Relaxed structures from a DFT study of Be on Al's site at the Al core of the 30° Shockley partial in AlAs (F-43m)

They can include metastable forms and reference structures, such as a clean host or a free molecule. Learned potentials proposed many of the starting structures, and made any amorphous part.

The defect in the dipole's cell (Al287As288Be, charge +1), relaxed in r2SCAN:
576
Lattice="21.4726 -19.6914 0.9582 20.3661 19.6914 -0.876 0 0 16.0645" pbc="T T T"
As 12.512 9.416 -0.374
Al 14.849 10.227 -0.255
Al 28.777 10.224 -0.312
As 17.217 6.143 -0.202
As 24.191 6.132 -0.168
Al 26.505 6.947 -0.227
Al 19.542 6.952 -0.169
As 19.513 9.41 -0.188
As 26.467 9.403 -0.233
Al 21.835 10.223 -0.182
As 14.873 12.695 -0.236
As 21.834 12.682 -0.152
Al 17.209 13.508 -0.161
Al 24.149 13.497 -0.18
As 21.951 2.857 -0.082
Al 17.287 3.687 -0.133
Al 24.261 3.676 -0.109
As 17.269 15.972 -0.076
As 24.169 15.957 -0.107
Al 19.607 16.805 -0.051
Al 15.239 0.416 0.043
Al 22.08 0.403 0.047
As 12.995 -0.462 0.128
As 19.769 -0.415 0.058
Al 19.904 -2.87 0.172
Al 26.923 -2.854 0.236
Al 13.016 -2.926 0.281
As 29.34 -6.955 0.388
As 31.686 -3.606 0.375
Al 10.744 -6.311 0.463
Al 31.667 -6.101 0.479
As 10.779 -3.899 0.469
As 8.404 -7.023 0.592
Al 6.103 -2.904 0.707
Al 34.045 -2.881 0.779
As 6.147 -0.43 0.846
Al 3.908 0.443 0.95
As 34.304 -0.413 1.105
As 41.266 -0.421 1.058
Al 38.971 0.421 1.113
As 4.234 2.886 1.2
Al 6.596 3.684 1.269
Al 34.546 3.777 1.418
As 6.652 6.145 1.373
Al 32.248 0.74 1.506
As 32.206 3.104 1.51
As 34.588 6.215 1.487
Al 8.999 6.93 1.556
Al 29.982 6.969 1.611
Al 11.345 10.255 1.613
As 11.44 2.818 1.666
As 13.707 6.138 1.712
As 29.946 9.424 1.673
As 9.596 -0.616 1.754
Al 13.764 3.678 1.788
Al 27.739 3.693 1.775
As 20.708 6.134 1.847
As 27.671 6.149 1.776
Al 23.026 6.948 1.836
Al 16.039 6.954 1.793
As 16.021 9.416 1.766
As 22.993 9.405 1.822
Al 18.351 10.227 1.818
Al 25.309 10.217 1.781
As 18.364 12.689 1.848
As 25.299 12.674 1.811
As 18.46 2.862 1.898
As 25.437 2.865 1.901
Al 20.778 3.678 1.911
Al 20.689 13.507 1.867
As 20.738 15.968 1.948
Al 23.06 16.802 1.929
As 30.207 -0.393 2.046
Al 25.579 0.416 2.029
As 16.309 -0.415 2.105
As 23.276 -0.418 2.058
Al 11.786 0.402 2.055
Al 18.612 0.41 2.062
As 18.758 -16.81 2.19
Al 21.078 -15.981 2.158
As 21.144 -13.522 2.24
As 21.088 -3.688 2.186
Al 16.439 -2.872 2.212
Al 23.405 -2.872 2.193
Al 16.531 -12.68 2.292
Al 23.469 -12.704 2.251
As 16.533 -10.229 2.325
As 23.494 -10.242 2.282
Al 18.846 -9.416 2.281
Al 25.822 -9.428 2.328
As 18.826 -6.96 2.268
As 25.82 -6.962 2.302
Al 14.18 -6.168 2.348
Al 21.143 -6.145 2.253
As 14.141 -3.708 2.308
As 28.122 -3.673 2.285
Al 30.455 -2.851 2.335
Al 28.149 -6.144 2.373
Al 9.564 -3.018 2.394
As 30.494 -10.282 2.472
Al 11.891 -9.457 2.454
As 11.881 -7.008 2.493
As 32.836 -6.952 2.519
Al 7.242 -6.211 2.609
Al 35.179 -6.167 2.72
As 7.254 -3.759 2.664
Al 7.498 0.413 2.733
As 35.226 -3.693 2.798
Al 37.583 -2.887 2.893
As 2.837 -0.424 2.967
Al 0.548 0.422 3.021
As 37.76 -0.421 3.091
Al 35.491 0.472 3.142
As 7.818 2.823 3.263
As 35.653 2.912 3.411
Al 33.436 6.992 3.521
Al 10.188 3.588 3.608
Al 31.109 3.782 3.61
As 10.181 6.073 3.593
As 31.116 6.216 3.65
As 12.512 9.414 3.644
Al 12.511 6.935 3.698
Al 28.784 10.234 3.687
As 14.946 2.856 3.836
As 28.852 2.899 3.837
As 17.212 6.134 3.816
As 24.193 6.138 3.844
Al 19.539 6.948 3.848
Al 26.503 6.96 3.779
As 19.515 9.409 3.829
As 26.472 9.415 3.78
Al 14.846 10.232 3.762
Al 21.838 10.225 3.834
As 14.865 12.703 3.783
Al 24.165 13.507 3.835
As 21.955 2.86 3.927
Al 17.278 3.675 3.888
Al 24.262 3.683 3.898
As 21.846 12.687 3.864
Al 17.202 13.509 3.855
As 17.253 15.973 3.94
As 24.217 15.972 3.907
Al 22.099 0.406 4.047
Al 29.001 0.468 4.019
Al 19.589 16.803 3.965
As 19.802 -0.418 4.062
As 26.732 -0.421 4.073
Al 15.086 0.408 4.08
As 22.22 -16.81 4.161
Al 17.613 -15.973 4.209
Al 24.553 -15.983 4.174
As 17.611 -3.696 4.216
As 24.586 -3.692 4.223
Al 19.917 -2.873 4.185
As 12.749 -0.43 4.191
As 17.668 -13.515 4.289
As 24.625 -13.524 4.263
Al 19.987 -12.698 4.255
Al 26.959 -12.712 4.329
As 20.003 -10.239 4.287
As 26.992 -10.246 4.349
Al 15.373 -9.429 4.345
Al 22.324 -9.424 4.286
As 15.354 -6.976 4.34
As 22.311 -6.964 4.269
Al 17.663 -6.152 4.278
Al 24.635 -6.153 4.296
Al 12.958 -2.885 4.3
Al 26.909 -2.874 4.262
As 13.067 -10.259 4.433
As 29.337 -6.957 4.408
As 31.686 -3.619 4.413
Al 29.327 -9.436 4.457
Al 10.69 -6.152 4.484
Al 31.668 -6.114 4.502
As 10.646 -3.66 4.498
As 8.397 -7.003 4.602
Al 6.175 -2.903 4.718
Al 34.047 -2.887 4.81
As 6.433 -0.436 4.813
Al 4.092 0.411 4.937
As 34.3 -0.416 5.132
As 41.192 -0.422 5.074
Al 38.9 0.425 5.134
As 4.264 2.868 5.208
Al 6.613 3.673 5.268
As 6.661 6.138 5.377
Al 34.588 3.777 5.47
As 34.586 6.214 5.524
Al 9.003 6.929 5.566
Al 11.345 10.255 5.63
Al 32.244 0.677 5.661
As 11.398 2.787 5.707
As 32.258 3.053 5.658
As 13.695 6.119 5.732
Al 29.951 7.005 5.672
As 29.94 9.449 5.686
Al 13.742 3.652 5.814
Al 27.692 3.709 5.848
As 27.655 6.159 5.791
Al 16.031 6.944 5.808
As 16.017 9.409 5.778
As 22.993 9.402 5.839
Al 18.349 10.224 5.832
Al 25.308 10.212 5.799
As 25.295 12.667 5.832
As 18.468 2.862 5.911
As 25.406 2.861 5.921
Al 20.785 3.677 5.926
As 20.711 6.133 5.862
Al 23.028 6.946 5.853
As 18.364 12.687 5.859
Al 20.69 13.507 5.877
Al 23.064 16.807 5.928
Al 18.628 0.409 6.045
As 20.742 15.97 5.952
As 16.33 -0.421 6.058
As 23.243 -0.425 6.077
As 30.168 -0.417 6.073
Al 25.536 0.409 6.056
As 18.736 -16.81 6.207
Al 21.063 -15.981 6.175
As 21.08 -3.692 6.208
Al 16.441 -2.877 6.211
Al 23.395 -2.878 6.213
As 21.136 -13.523 6.257
Al 16.534 -12.681 6.316
Al 23.46 -12.701 6.269
As 16.53 -10.229 6.349
As 23.489 -10.241 6.298
Al 18.845 -9.419 6.302
Al 25.818 -9.431 6.347
As 18.822 -6.962 6.29
As 25.815 -6.967 6.32
Al 14.185 -6.172 6.348
Al 21.138 -6.15 6.272
As 14.143 -3.714 6.285
As 28.109 -3.683 6.308
Al 11.658 0.387 6.274
Al 11.894 -9.457 6.44
As 11.883 -7.011 6.439
Al 28.144 -6.153 6.395
Al 30.443 -2.873 6.375
As 30.495 -10.283 6.486
As 32.835 -6.954 6.542
Al 7.239 -6.225 6.635
Al 9.537 -3.016 6.631
Al 35.175 -6.156 6.744
As 7.233 -3.778 6.718
As 35.215 -3.681 6.836
Al 37.575 -2.884 6.915
As 2.858 -0.416 6.909
Al 0.559 0.421 6.984
Al 7.368 0.438 6.955
As 37.727 -0.419 7.126
As 9.54 -0.609 7.255
Al 35.439 0.453 7.251
As 7.78 2.858 7.3
As 35.656 2.9 7.462
Al 10.166 3.606 7.637
As 10.173 6.085 7.612
Al 33.426 7.016 7.557
Al 31.083 3.805 7.717
As 31.105 6.238 7.673
Al 12.508 6.939 7.714
As 12.513 9.415 7.661
Al 28.773 10.227 7.715
As 14.97 2.858 7.849
As 17.219 6.142 7.83
Al 26.497 6.952 7.815
As 19.515 9.409 7.844
As 26.466 9.405 7.8
Al 14.848 10.231 7.775
As 14.872 12.7 7.794
As 28.836 2.892 7.858
Al 17.291 3.686 7.901
Al 24.255 3.677 7.934
As 24.188 6.132 7.865
Al 19.544 6.951 7.864
Al 21.836 10.221 7.851
As 21.835 12.681 7.88
Al 17.208 13.51 7.868
Al 24.15 13.496 7.851
As 17.268 15.973 7.949
As 24.17 15.955 7.924
Al 28.958 0.451 8.04
As 21.948 2.855 7.951
Al 19.605 16.807 7.975
As 19.767 -0.416 8.087
As 26.69 -0.423 8.075
Al 15.242 0.415 8.075
Al 22.076 0.401 8.075
As 22.221 -16.812 8.166
Al 17.608 -15.978 8.239
Al 24.557 -15.987 8.177
As 17.593 -3.689 8.234
As 24.577 -3.698 8.24
Al 19.903 -2.871 8.203
As 12.996 -0.461 8.16
As 17.667 -13.52 8.311
As 24.626 -13.528 8.27
Al 19.984 -12.702 8.275
Al 26.963 -12.724 8.339
As 20.002 -10.243 8.305
Al 22.322 -9.428 8.305
As 22.308 -6.969 8.286
Al 24.63 -6.157 8.314
Al 17.652 -6.147 8.296
Al 13.018 -2.925 8.313
Al 26.895 -2.873 8.284
As 26.993 -10.256 8.364
Al 15.364 -9.42 8.366
As 15.339 -6.964 8.36
As 29.336 -6.962 8.426
As 31.689 -3.618 8.438
As 13.048 -10.224 8.454
Al 29.326 -9.441 8.473
Al 10.745 -6.311 8.494
Al 31.666 -6.107 8.521
As 10.78 -3.899 8.5
As 8.404 -7.022 8.62
Al 6.104 -2.906 8.738
Al 34.042 -2.818 8.846
As 6.147 -0.432 8.875
Al 3.908 0.441 8.978
As 41.253 -0.419 9.073
Al 38.952 0.418 9.129
As 34.172 -0.362 9.2
As 4.234 2.884 9.231
Al 6.595 3.683 9.301
As 6.652 6.144 9.405
Al 34.534 3.765 9.505
As 34.583 6.208 9.541
Al 8.999 6.929 9.589
Al 11.345 10.257 9.647
As 11.442 2.818 9.699
As 32.227 3.042 9.687
As 13.707 6.137 9.744
Al 29.952 7.013 9.712
As 29.939 9.456 9.711
As 9.598 -0.617 9.787
Al 13.766 3.678 9.82
As 27.661 6.149 9.816
Al 16.04 6.954 9.824
As 16.021 9.416 9.794
Al 18.351 10.228 9.849
Al 25.31 10.217 9.819
As 25.299 12.673 9.844
As 18.464 2.862 9.933
As 25.421 2.86 9.948
Al 27.719 3.693 9.902
As 20.71 6.133 9.881
Al 23.028 6.946 9.875
As 22.994 9.404 9.856
As 18.364 12.69 9.877
Al 20.689 13.508 9.897
As 30.081 -0.431 10.019
Al 20.783 3.676 9.951
As 20.737 15.97 9.976
Al 23.059 16.802 9.958
As 16.312 -0.414 10.139
As 23.252 -0.424 10.095
Al 11.788 0.403 10.087
Al 18.617 0.41 10.097
Al 25.549 0.407 10.086
As 18.746 -16.815 10.226
Al 21.067 -15.985 10.19
As 21.079 -3.693 10.22
Al 16.441 -2.871 10.245
Al 23.393 -2.878 10.23
As 21.139 -13.527 10.272
Al 16.526 -12.683 10.334
Al 23.464 -12.71 10.284
As 23.488 -10.249 10.315
Al 18.844 -9.419 10.316
As 18.822 -6.963 10.301
As 25.808 -6.975 10.336
Al 21.138 -6.149 10.287
As 14.143 -3.706 10.341
As 28.092 -3.697 10.323
As 16.53 -10.23 10.361
Al 25.815 -9.437 10.361
Al 14.182 -6.165 10.382
Al 28.134 -6.157 10.41
Al 9.565 -3.019 10.427
Al 30.41 -2.84 10.368
Al 32.203 0.697 10.36
As 30.494 -10.283 10.506
Al 11.894 -9.449 10.498
As 11.881 -7.001 10.527
As 32.839 -6.953 10.556
Al 7.244 -6.215 10.643
As 7.255 -3.761 10.696
Al 35.18 -6.159 10.751
As 35.236 -3.692 10.83
Al 7.497 0.41 10.765
Al 37.591 -2.882 10.923
As 2.835 -0.424 10.993
Al 0.546 0.421 11.04
As 37.8 -0.426 11.116
Al 35.505 0.398 11.196
As 7.817 2.821 11.295
As 35.645 2.867 11.47
Al 10.188 3.588 11.64
As 10.181 6.072 11.626
Al 33.426 7 11.577
As 31.102 6.254 11.707
Al 12.511 6.935 11.73
As 12.513 9.413 11.677
Al 28.784 10.236 11.743
Al 31.163 3.82 11.779
As 17.212 6.135 11.847
Al 26.508 6.958 11.835
As 26.473 9.414 11.817
Al 14.847 10.23 11.792
As 14.869 12.697 11.809
As 14.946 2.856 11.868
As 28.897 2.869 11.888
Al 17.278 3.676 11.921
As 24.196 6.136 11.882
Al 19.54 6.949 11.882
As 19.515 9.41 11.86
Al 21.838 10.226 11.867
As 21.845 12.689 11.896
Al 17.203 13.508 11.887
Al 24.164 13.508 11.868
As 24.215 15.974 11.939
As 21.96 2.859 11.97
Al 24.27 3.679 11.957
As 17.259 15.97 11.97
Al 19.592 16.803 11.996
As 19.804 -0.417 12.101
As 26.704 -0.421 12.117
Al 15.088 0.408 12.113
Al 22.103 0.406 12.095
Al 29.002 0.403 12.065
As 22.219 -16.811 12.188
Al 24.551 -15.984 12.203
As 17.611 -3.695 12.25
Al 19.917 -2.873 12.221
As 12.749 -0.429 12.224
Al 17.586 -15.986 12.25
As 17.665 -13.525 12.325
As 24.625 -13.524 12.294
Al 19.981 -12.704 12.289
As 20 -10.243 12.321
Al 22.32 -9.427 12.32
As 22.306 -6.968 12.303
Al 17.663 -6.151 12.312
Al 24.629 -6.156 12.33
As 24.575 -3.698 12.258
Al 12.958 -2.884 12.334
Al 26.893 -2.869 12.297
Al 26.959 -12.712 12.362
As 26.994 -10.246 12.381
Al 15.374 -9.426 12.382
As 15.356 -6.973 12.374
As 29.343 -6.952 12.438
As 31.703 -3.591 12.429
As 13.069 -10.25 12.472
Al 29.329 -9.431 12.489
Al 10.689 -6.15 12.521
Al 31.67 -6.085 12.527
As 10.646 -3.658 12.532
As 8.397 -7 12.641
Al 6.174 -2.903 12.75
Al 34.078 -2.844 12.839
As 6.429 -0.436 12.844
Al 4.087 0.411 12.967
Al 32.282 0.757 12.971
As 41.219 -0.425 13.104
As 34.408 -0.428 13.234
Al 38.933 0.421 13.155
As 4.263 2.868 13.239
Al 6.612 3.673 13.3
As 6.662 6.138 13.409
Al 34.504 3.759 13.5
As 34.59 6.205 13.559
Al 9.003 6.93 13.598
As 11.397 2.787 13.739
As 29.942 9.439 13.736
Al 11.345 10.26 13.659
As 32.222 3.049 13.822
Al 13.741 3.653 13.846
As 13.695 6.119 13.764
As 27.669 6.145 13.828
Al 16.03 6.944 13.84
Al 29.975 6.987 13.765
As 16.017 9.409 13.811
Al 25.308 10.213 13.834
As 18.466 2.862 13.945
Al 27.759 3.684 13.913
As 20.711 6.134 13.896
Al 23.028 6.946 13.888
As 22.992 9.403 13.872
Al 18.348 10.224 13.865
As 18.364 12.687 13.893
As 25.294 12.669 13.865
Al 20.689 13.508 13.911
As 25.444 2.865 13.967
Al 20.783 3.678 13.962
As 20.741 15.971 13.986
Al 23.063 16.808 13.962
As 16.33 -0.421 14.092
As 23.259 -0.42 14.126
As 30.309 -0.348 14.066
Al 18.627 0.409 14.081
Al 25.558 0.413 14.11
As 18.747 -16.811 14.234
Al 21.066 -15.981 14.204
As 21.083 -3.69 14.244
Al 16.441 -2.877 14.245
Al 23.399 -2.874 14.249
As 21.14 -13.522 14.288
Al 16.525 -12.684 14.347
Al 23.463 -12.699 14.3
As 23.492 -10.238 14.33
Al 18.845 -9.418 14.335
As 18.824 -6.961 14.324
Al 21.14 -6.147 14.306
As 14.143 -3.714 14.318
As 28.126 -3.668 14.328
Al 11.658 0.388 14.306
As 16.533 -10.23 14.382
Al 25.821 -9.425 14.378
As 25.821 -6.961 14.351
Al 14.185 -6.172 14.382
Al 28.149 -6.136 14.42
Al 30.446 -2.788 14.36
As 30.496 -10.281 14.518
Al 11.891 -9.457 14.481
As 11.883 -7.01 14.473
As 32.836 -6.949 14.566
Al 7.238 -6.223 14.673
Al 9.537 -3.014 14.664
Al 35.181 -6.169 14.772
As 7.231 -3.775 14.752
As 35.236 -3.704 14.852
Al 37.589 -2.884 14.947
As 2.861 -0.415 14.945
Al 0.563 0.422 15.022
Al 7.365 0.437 14.987
As 37.809 -0.427 15.168
Al 35.543 0.46 15.214
As 9.539 -0.607 15.286
As 7.779 2.857 15.332
As 35.679 2.905 15.466
As 10.172 6.086 15.644
Al 33.376 6.986 15.571
Al 10.165 3.606 15.669
Be 31.108 3.8 15.688
As 31.119 6.071 15.702
Al 12.507 6.939 15.745
As 14.968 2.858 15.881
As 29.012 2.956 15.887
Al 29.062 0.52 16.003
As 26.784 -0.398 16.115
As 22.224 -16.81 16.198
Al 24.559 -15.985 16.209
Al 17.618 -15.974 16.262
As 17.677 -13.516 16.339
As 24.628 -13.525 16.302
Al 19.99 -12.696 16.305
As 20.009 -10.237 16.337
Al 22.328 -9.42 16.336
As 22.318 -6.96 16.318
Al 17.65 -6.149 16.328
Al 24.641 -6.144 16.344
As 17.593 -3.69 16.267
As 24.6 -3.682 16.271
Al 26.965 -12.721 16.371
As 26.995 -10.252 16.395
Al 15.356 -9.429 16.395
As 15.338 -6.97 16.392
As 13.044 -10.244 16.484
Al 29.328 -9.436 16.503
